First-principles data

IGZO (space group P2/m, #10), F interstitial (Fᵢ), Ga and Zn ordered in rows, charge +2, spin 3/2, about Cs symmetry, nucleus: Zn with 5 O at 1.95 to 2.24 Å, 4.98 Å from the atom with the most spin, mean of 2 alike / HSE06 hybrid DFT (remark: the isotropic part lacks core polarization) / isotropic hyperfine coupling constant of ⁶⁷Zn -8.60 MHz / axial component (A∥ − A_iso)/2 of the ⁶⁷Zn hyperfine tensor 0.52 MHz
zinc(II) oxide, defect pair of a Zn monovacancy and the H interstitial (V_Zn–Hᵢ), charge +1, spin 1, about Cs symmetry, nucleus: Zn with 4 O at 1.94 to 2.01 Å, 2.01 Å from the atom with the most spin, mean of 2 alike, the higher in isotropic coupling's size of 2 such / PBEsol on HSE06 geometries (remark: the isotropic part lacks core polarization) / isotropic hyperfine coupling constant of ⁶⁷Zn -7.29 MHz / axial component (A∥ − A_iso)/2 of the ⁶⁷Zn hyperfine tensor -0.90 MHz